First-principles data

DFT-LDA gives S substituting for As in InGaAsSb (space group P3m1) (1 in 9) a ΔE_sub of -0.02 eV.
PET-MAD-S 1.6 (machine-learned potential) gives the (1 0 0) facet of WMo6 (space group C2/m) (9.0 Å thick) a surface energy σ of 3.06 J m-2.
WC gives the (0 1 0) facet of indium monoantimonide (space group Pmmn) (9.1 Å thick) (remark: doubtful: it includes the strain energy of another functional's geometry) a surface energy σ of 0.44 J m-2.
DFT (PBEsol) predicts that the (11-20) facet of α-germanium(II) telluride (space group R3m) (22.9 Å thick) has an ionization energy of 4.65 eV.
SevenNet-l3i5 (machine-learned potential) gives the (10-10) facet of HfZrC2 (space group R-3m) (3.8 Å thick) a surface energy σ of 2.43 J m-2.
DFT (PBE) gives the (1 1 0) facet of aluminium antimonide (space group F-43m) (13.1 Å thick) (remark: doubtful: it includes the strain energy of another functional's geometry) a surface energy σ of 0.54 J m-2.
DFT (PBEsol) predicts that MnCo6Pt (space group P4/mmm) has a maximum spin magnetic moment on a single atom of 1.451 μ_B.
r2SCAN meta-GGA predicts that a neutral indium-site vacancy (VIn) (site 1 of 2) in InAlP2 (space group P3m1) (32-site supercell) has a maximum spin magnetic moment on a single atom of 0.381 μ_B.
DFT (PBE) predicts that silicon replacing phosphorus (SiP) in B2NP (space group P3m1) (1 of 9 replaced) has a ΔE_sub of 1.57 eV.
r²SCAN+rVV10 predicts that a 2D sheet of r-boron nitride (4L) (remark: doubtful) has an ionization energy of 5.73 eV.
PBE+D3(BJ) predicts that the (11-20) surface of rhombohedral Al4C3 (space group R-3m) (6.7 Å film) has an ionization energy of 4.74 eV.
DFT (PBEsol) predicts that barium carbonate (space group C2/m) has a lattice parameter a of 7.359 Å, a lattice parameter b of 5.259 Å, a length of lattice vector c of 8.739 Å and a lattice angle β of the conventional cell of 113.8 degrees.